First-principles data

## Ge(100)-(2×1), with one Cl on each dimer atom, surface Ge atom (bonded to Cl and 2 Ge, and to O of the adsorbate; 1.7 Å below the adsorbate-free surface's top heavy atom) beside reacted RuO4 (inserted into a surface bond), coverage 0.78 per nm²
HSE06 ΔSCF on r2SCAN+rVV10 geometries results
remark: its lab check passed, but had no case like this; a 3p hole stands in for the 3d one; other products may be lower
Ge 3d5/2 core-level binding energy (CLBE, from the surface's pre-adsorption vacuum level, aligned to one measured peak): 36.55 eV
ΔBE(Ge 3d5/2) vs. the substrate peak: 1.19 eV